First-principles data

Compound, Space group, System, Theory, Remark, Result
NbTi3C4, Pmmm, "+2.4% biaxial strain in (001), no Poisson relaxation", PET-OMAD-S (machine-learned potential), -, "energy relative to the unstrained cell 20.20 meV/atom; mean in-plane stress, positive in tension 12.60 GPa"
CrS2, Fd-3m, -1.5% equibiaxial strain in (001), PET-OMat-S (machine-learned potential), -, "energy relative to the unstrained cell 1.710 meV/atom; mean in-plane stress, positive in tension -1.097 GPa"
Si4GeSn3, P2, +3% strain applied along the [010] axis, PET-MAD-S 1.6 (machine-learned potential), -, "energy relative to the unstrained cell 4.925 meV/atom; uniaxial stress, positive in tension 2.097 GPa"
Ba2TiSnO6, P4mm, +3% strain applied along the [110] axis, PET-MAD-S 1.6+D3(BJ) (machine-learned potential), -, "energy relative to the unstrained cell 8.792 meV/atom; uniaxial stress, positive in tension 6.737 GPa"
Mg2GeSiO6, R3, "+2% biaxial strain in (0001), no Poisson relaxation", GGA-PBEsol, doubtful, energy relative to the unstrained cell 11.82 meV/atom
ScInO3, R-3, +1% biaxial strain in the (0001) plane, GGA-PBEsol, -, "energy relative to the unstrained cell 2.459 meV/atom; mean in-plane stress, positive in tension 3.247 GPa"
Sc2BiAlO6, R3, +1% strain applied along the [0001] axis, WC, -, "energy relative to the unstrained cell 0.614 meV/atom; uniaxial stress, positive in tension 1.615 GPa"
SnS2, Fd-3m, -0.5% equibiaxial strain in (001), CHGNet 0.3.0 (machine-learned potential), -, "energy relative to the unstrained cell 0.089 meV/atom; mean in-plane stress, positive in tension -0.123 GPa"
In2GaAs2Sb, P-3m1, -0.8% equibiaxial strain in (0001), MACE-MPA-0 (machine-learned potential), -, "energy relative to the unstrained cell 0.646 meV/atom; mean in-plane stress, positive in tension -0.556 GPa"
ZnSnO3, C2/m, "[001] axis strained by +3%, remaining dimensions unchanged", MACE-MPA-0 (machine-learned potential), -, "energy relative to the unstrained cell 5.974 meV/atom; uniaxial stress, positive in tension 4.915 GPa"
Ir11Ni, P-6m2, +1.2% strain applied along the [1-100] axis, GFN1-xTB (tight binding), -, "energy relative to the unstrained cell 1.547 meV/atom; uniaxial stress, positive in tension 3.085 GPa"
AlGaN2, P4/mmm, "[110] axis strained by +1%, remaining dimensions unchanged", PBE+D3, -, "energy relative to the unstrained cell 1.039 meV/atom; uniaxial stress, positive in tension 3.615 GPa"
CdInAlO4, R3m, +1% strain applied along the [0001] axis, GGA-PBE, -, "energy relative to the unstrained cell 0.673 meV/atom; uniaxial stress, positive in tension 1.817 GPa"
HgCdSTe, R3m, +0.75% equibiaxial strain in (10-10), GGA-PBEsol, -, "energy relative to the unstrained cell 0.506 meV/atom; mean in-plane stress, positive in tension 0.470 GPa"
VAl, P-6m2, +1.5% equibiaxial strain in (0001), PET-OMat-S (machine-learned potential), -, "energy relative to the unstrained cell 6.534 meV/atom; mean in-plane stress, positive in tension 4.147 GPa"
Ru2CoNiAl4, Cmmm, -3% biaxial strain in the (001) plane, MACE-MPA-0 (machine-learned potential), -, "energy relative to the unstrained cell 25.47 meV/atom; mean in-plane stress, positive in tension -10.68 GPa"